r2SCAN predicts that an O atom (neighbours Ga at 1.83 Å (which has 3 O), Zn at 2.03 Å (5 O), In at 2.20 Å (6 O), In at 2.64 Å (6 O); 2.82 Å from the defect) at an O vacancy (charge +1; the missing O was bonded to 2 In, 1 Ga and 1 Zn; nearest metals Ga at 1.9 Å, In at 2.4 Å, In at 2.5 Å, Zn at 2.5 Å and In at 3.6 Å) in amorphous oxide with a metal composition of In:Ga:Zn = 3:1:1 (remark: not checked against measurements; a learned potential made the glass; it may ionize in a larger cell; this form is never the stable one in HSE06) has an oxygen-17 isotropic hyperfine coupling (HFC) of -48.6 MHz, a smallest-magnitude principal value of the ¹⁷O hyperfine tensor of -41.3 MHz, a ¹⁷O HFC tensor principal value of intermediate magnitude of -41.4 MHz and a largest-magnitude ¹⁷O A-tensor principal component of -63.2 MHz.
r2SCAN gives an O atom (neighbours Zn at 1.95 Å (which has 4 O), Zn at 1.97 Å (4 O), In at 2.21 Å (4 O), In at 2.49 Å (5 O); 3.15 Å from the defect) at an O vacancy (charge +1; the missing O was bonded to 1 In and 2 Zn; nearest metals Zn at 1.7 Å, In at 1.9 Å, Zn at 2.3 Å, In at 3.3 Å and Zn at 3.3 Å) in amorphous InGaZnO4 generated with a cooling rate of 270 K/ps (remark: not checked against measurements; a learned potential made the glass; it may ionize in a larger cell; this form is never the stable one in HSE06) an oxygen-17 isotropic hyperfine coupling (HFC) of -79.0 MHz, a smallest-magnitude principal value of the ¹⁷O hyperfine tensor of -64.0 MHz, a ¹⁷O HFC tensor principal value of intermediate magnitude of -64.0 MHz and a largest-magnitude ¹⁷O A-tensor principal component of -110 MHz.